Calculated properties

HSE06 gives TiTa4Co5 [No. 123] a N(E) within ~0.2 eV of E_F of 0.552 states/eV per atom.
PBEsol predicts that MnFe3 [No. 166] (+2.4% [0001] uniaxial strain) has a N(E) within ~0.2 eV of E_F of 1.237 states/eV per atom, a Fermi-surface average of v_F of 2.634 10⁵ m/s, a spin polarisation in the vicinity of the Fermi level of 52.74 %, a largest local spin magnetic moment μ_spin of 2.004 μB and a uniaxial normal stress (compression negative) of 7.153 GPa.
r²SCAN predicts that LaBiS [No. 129] (biaxially strained by -2.4% in the (001) plane) (remark: doubtful: the k-mesh, or the interpolation on it, may be too coarse) has a N(E) within ~0.2 eV of E_F of 0.089 states/eV per atom.
rMS-RPBEl gives Hf2In2C [No. 166] a N(E) within ~0.2 eV of E_F of 0.368 states/eV per atom.
r²SCAN+SOC predicts that Cu2SnTe3 [No. 44] (biaxially strained by +0.5% in the (010) plane) has a N(E) within ~0.2 eV of E_F of 0.096 states/eV per atom, a strain-induced change in total energy of 0.434 meV/atom and a ⟨σ_∥⟩ (tension positive) of 0.470 GPa.
PBEsol predicts that WAg2Ni2 [No. 12] (biaxially strained by -3% in the (001) plane) has a N(E) within ~0.2 eV of E_F of 0.380 states/eV per atom, a strain-induced change in total energy of 13.22 meV/atom and a ⟨σ_∥⟩ (tension positive) of -3.803 GPa.
HSE06 gives Ti2FeIr2PdAl2 [No. 115] a N(E) within ~0.2 eV of E_F of 0.251 states/eV per atom, a spin polarisation in the vicinity of the Fermi level of 25.79 % and a largest local spin magnetic moment μ_spin of 1.295 μB.
MS-PBEl gives CaAgAs [No. 109] a N(E) within ~0.2 eV of E_F of 0.247 states/eV per atom and an E − E(P63mc) of 81.94 meV/atom.
PBEsol+SOC gives MgLaFe2Sb2 [No. 164] a N(E) within ~0.2 eV of E_F of 1.164 states/eV per atom, a largest local spin magnetic moment μ_spin of 1.805 μB and a maximum absolute m_orb over all atomic sites of 0.140 μB.
BEEF-vdW predicts that ScAgLiAl [No. 216] has a N(E) within ~0.2 eV of E_F of 0.189 states/eV per atom, a Fermi-surface average of v_F of 3.102 10⁵ m/s, an arithmetic mean of the Voigt and Reuss shear moduli of 44.41 GPa, a VRH Young's modulus of 110.5 GPa, an elastic stiffness c11 of 101.0 GPa and an elastic stiffness c12 of 57.66 GPa.
r²SCAN predicts that B4N3Sb [No. 38] (lattice fixed to that of B4N3As) has a N(E) within ~0.2 eV of E_F of 0.085 states/eV per atom.
PBEsol predicts that Ba2Ni4Zn3Ga [No. 115] (lattice fixed to that of Ba2Au4Zn3Ga) has a N(E) within ~0.2 eV of E_F of 0.593 states/eV per atom.
r²SCAN gives Ag2CuIn [No. 156] (8 GPa) (remark: doubtful) a N(E) within ~0.2 eV of E_F of 0.244 states/eV per atom and a Fermi-surface average of v_F of 11.33 10⁵ m/s.
PBEsol predicts that TaPd6Al [P4/mmm] (+1% uniaxial strain along [001]) has a N(E) within ~0.2 eV of E_F of 0.117 states/eV per atom, a strain-induced change in total energy of 0.902 meV/atom and a uniaxial normal stress (compression negative) of 2.014 GPa.
r²SCAN gives Mo2AlN [No. 194] (+2% (11-20) biaxial strain, out-of-plane dimension fixed) a N(E) within ~0.2 eV of E_F of 0.626 states/eV per atom, a strain-induced change in total energy of 15.85 meV/atom and a ⟨σ_∥⟩ (tension positive) of 9.863 GPa.
r²SCAN gives La4CoBiSb [Amm2] (+1.5% uniaxial strain along [100]) a N(E) within ~0.2 eV of E_F of 0.664 states/eV per atom, a strain-induced change in total energy of 2.164 meV/atom and a uniaxial normal stress (compression negative) of 1.400 GPa.